* substitutional P on Si site 1 of plane 5, with 4 Si nearest neighbors, in sample 11 of an amorphous Ti₀.₅₀Si₀.₅₀ contact to Si: r2SCAN volume added by the dopant -0.905 Å³, energy left once the dopant is taken out 0.00082 eV, volume change left once the dopant is taken out, in size 0.060 Å³
* chemisorbed oxygen on Ir(111) with -1.4% lattice strain: RPA (VASP, free layers: 2, layers: 4) O adsorption energy at 1/4 ML -1.53 eV
* substitutional Ga on Si site 1 of plane 2, with 4 Si nearest neighbors, in sample 14 of an amorphous Ti₀.₅₀Si₀.₅₀ contact to Si: r2SCAN volume added by the dopant -0.976 Å³, energy left once the dopant is taken out 0.00069 eV, volume change left once the dopant is taken out, in size 0.088 Å³
* Si hopping along Si⁰-Si¹⁺-O at a Si(110)/SiO2 interface, model B (entry 30: Si-Si 2.34 Å, Si-O-Si 133°): HSE06 formation energy relative to the atom in crystalline Si 3.47 eV
* chemisorbed oxygen on Rh(111) with +3% lattice strain: HSE06 (our DFT code, free layers: 3, k points: 12, layers: 6, vacuum ang: 18) O adsorption energy at 1/4 ML -1.96 eV, change in work function at 1/4 ML 0.61 eV
* chemisorbed oxygen on Co(0001) dosed at 350 K with 3 L of O₂: kinetic Monte Carlo on r2SCAN (VASP) oxygen coverage 0.09 ML
* chemisorbed oxygen on Os(0001) with +0.5% lattice strain: BEEF-vdW (Quantum ESPRESSO, free layers: 2, k points: 18, layers: 4) O adsorption energy from 1/2 to 1 ML -1.48 eV
* boron migrating across the O–Si(IV)–O unit around site 63 (127° and 147° Si–O–Si bridges) in SiO₂ glass with a single oxygen vacancy: HSE06 formation energy relative to the atom in crystalline Si 3.72 eV, energy change in the hop -1.62 eV, migration barrier 0.82 eV
* oxygen adsorbed on a single atomic layer of platinum on ruthenium (0001) after a dose of 3 langmuir of O₂ at 350 kelvin: kinetic Monte Carlo on PET-MAD (a learned potential) oxygen coverage 0.41 ML
* O_ads on Os(0001) covered with one monolayer of Rh (strain = -1.3%): BEEF-vdW (VASP, free layers: 2, k points: 12, layers: 6, spin orbit: False) O adsorption energy at 1/4 ML -1.78 eV, upright O vibration at 1/4 ML 449 cm⁻¹
* substitutional Sb on Si site 2 of plane 2, with 4 Si nearest neighbors, in sample 4 of an amorphous Ti₀.₃₃Si₀.₆₇ contact to Si: r2SCAN volume added by the dopant 4.22 Å³, energy left once the dopant is taken out 0.00071 eV, volume change left once the dopant is taken out, in size 0.0081 Å³
* Na diffusion via the O-Si⁴⁺-O pathway in amorphous SiO₂ (model D, site 18, Si-O-Si bond angles of 116° and 148°): HSE06 formation energy relative to the atom in crystalline Si -2.10 eV, energy change in the hop 0.430 eV, migration barrier 3.71 eV
* Si₀.₅Ge₀.₅/amorphous Ti₀.₅₀(Si,Ge)0.50 contact (wide sample 4) with Ge replaced by In in atomic layer 1 (site 4, 3 Ti and 3 Si nearest neighbours): r2SCAN volume added by the dopant 0.297 Å³, energy left once the dopant is taken out -0.00020 eV, volume change left once the dopant is taken out, in size 0.12 Å³
* Cu Σ3(112) grain boundary with S substituted at the loose site: HSE06 (our DFT code, on a learned potential's structure, mesh ang: 32) segregation energy per defect -0.1 eV
* Mo Σ11(113) grain boundary with S at interstitial site 2: r2SCAN (our DFT code, on a learned potential's structure, lead ang: 30, mesh ang: 28, transmission mesh ang: 130) specific resistance 1.030 fΩ m²
* O_ads on (0001)-oriented Ru: BEEF-vdW (Quantum ESPRESSO, free layers: 2, k points: 12, layers: 4) O adsorption energy at 1/4 ML -2.74 eV, change in work function at 1/4 ML 0.30 eV